Simulation summary

WScY₅O₁₂ (P1) / r2SCAN+rVV10 / V/N: 13.1 Å³ per atom
Au₃Zr (P6₃/mmc) / AM05 / V/N: 18.1 Å³ per atom
Hg₄Cd₂Se₃S₃ (P1) / HISS+SOC / V/N: 26.8 Å³ per atom
Ti₃ZrS₈ (R3̄m) / vdW-DF2 / V/N: 22.2 Å³ per atom
HfBa₂Se₄ (I4/mmm) / OFR2 / V/N: 30.2 Å³ per atom
Ag₃PtTa₂ (R3̄m) / DFT-r2SCAN / V/N: 17.1 Å³ per atom
VCsOBr₃Cl (P1) / r2SCAN+rVV10 / V/N: 28.9 Å³ per atom
ZnBa₃O₄ (R3̄c) / rigid-ion Morse (force field) / V/N: 18.9 Å³ per atom